{"formula": "silicon (100) surface in the 2×1 reconstruction with one fluorine atom bonded to each dimer atom", "case": "surface Si atom (bonded to 2 F and 2 Si; 1.5 Å below the adsorbate-free surface's top heavy atom) beside reacted GaMe3 (split into C2H6Ga (on Si) and CH3 (on Si)), coverage = 0.85/nm2", "xc": "PBEsol ΔSCF on r2SCAN+rVV10 geometries", "remark": "its lab check passed, but had no case like this; other products may be lower", "Si 2p3/2 binding energy (referenced to the vacuum level of the adsorbate-free surface, calibrated to one measured line) [eV]": 107.92, "Si 2p3/2 relative binding energy (substrate line set to zero) [eV]": 2.28}
{"formula": "coherently strained Al film on bare TiC(100)", "case": "overlayer coverage Θ = 1 monolayer", "xc": "r2SCAN+rVV10", "work function Φ [eV]": 4.46, "shortest adlayer–C(substrate) interatomic distance, first adlayer [angstrom]": 2.02, "mean Bader charge per first-layer atom [e]": 0.57, "absolute Hirshfeld spin moment per atom of the top layer [Bohr magnetons]": 0.00}
{"formula": "amorphous oxide of In and Zn in the atomic ratio 1:3", "case": "Zn atom (bonded to 4 O; to 5 O without the defect; 2.60 Å from the defect) at an O vacancy holding one H (charge +1; as H on metal; the missing O was bonded to 2 In and 2 Zn; nearest metals Zn at 1.8 Å, In at 2.2 Å, In at 2.4 Å, Zn at 2.6 Å and Zn at 3.0 Å)", "xc": "LAK on r2SCAN geometries", "remark": "such values missed their lab check; a learned potential made the glass", "⁶⁷Zn quadrupole coupling constant (C_Q) [MHz]": 23.4}
{"formula": "amorphous InGaZnO4 with 6.9 OH per nm²", "case": "Si atom (bonded to 3 H and N, and to O of the surface) of intact adsorbed SiH3(NMe2), coverage 0.86 per nm²", "xc": "HSE06 ΔSCF on r2SCAN+rVV10 geometries", "remark": "its lab check passed, but had no case like this; one small patch, and a learned potential made the glass; the surface is metastable, as it has a lower form; partly dissociated, with a bond stretched by over 18%", "Si 2p3/2 binding energy (referenced to the vacuum level of the adsorbate-free surface, calibrated to one measured line) [eV]": 105.90}